Calculated properties

Q: What does DFT (r2SCAN) give for B3MnTa3 (Cmcm, #63)?
A: The rigidity modulus is 202 GPa and the E-modulus is 487 GPa.

Task: estimate the DFT (r2SCAN) result for YScSi2O7 (C2).
Answer: rigidity modulus 68 GPa and E-modulus 178 GPa

Task: estimate the DFT (r2SCAN) result for B2BiO6Sc (R-3, #148).
Answer: rigidity modulus 64 GPa and E-modulus 168 GPa

Q: What does r2SCAN+U give for double perovskite Ba2MgWO6 (Fm-3m)?
A: The rigidity modulus is 82 GPa and the E-modulus is 205 GPa.

Task: estimate the DFT (r2SCAN) result for HfNiH3 (Cmcm).
Answer: rigidity modulus 76 GPa and E-modulus 198 GPa

Task: estimate the DFT (r2SCAN) result for Cd20NdNi2 (Fd-3m, #227).
Answer: rigidity modulus 27 GPa and E-modulus 73 GPa

Q: What does DFT (r2SCAN) give for Hg2S3Zn (Cmc2_1, #36)?
A: The rigidity modulus is 20 GPa and the E-modulus is 55 GPa.

Task: estimate the r2SCAN+rVV10 result for CaF4Rb2 (I4/mmm, #139).
Answer: rigidity modulus 20 GPa and E-modulus 52 GPa

Task: estimate the r2SCAN+U result for CuMnO4V (Cmcm, #63).
Answer: rigidity modulus 43 GPa and E-modulus 116 GPa

Q: What does r2SCAN+U+rVV10 give for Mn2ZrF8·6H2O (C2/c, #15)?
A: The rigidity modulus is 17 GPa and the E-modulus is 46 GPa.

Q: What does DFT (r2SCAN) give for Fe2Co5Si (P4/mmm)?
A: The rigidity modulus is 100 GPa and the E-modulus is 259 GPa.

Q: What does DFT (r2SCAN) give for PtY3 (Pnma, #62) (no spin)?
A: The rigidity modulus is 16.3 GPa and the E-modulus is 44.7 GPa.

Q: What does DFT (r2SCAN) give for AsAuO4 (C2/c, #15)?
A: The rigidity modulus is 16 GPa and the E-modulus is 40 GPa.

Task: estimate the r2SCAN+rVV10 result for N2Sn2Th3 (C2/m, #12).
Answer: rigidity modulus 46 GPa and E-modulus 117 GPa

Q: What does DFT (r2SCAN) give for CaMg5 (P-62m, #189)?
A: The rigidity modulus is 14 GPa and the E-modulus is 35 GPa.

Task: estimate the DFT (r2SCAN) result for FeNiSi (Pnma, #62).
Answer: rigidity modulus 85 GPa and E-modulus 219 GPa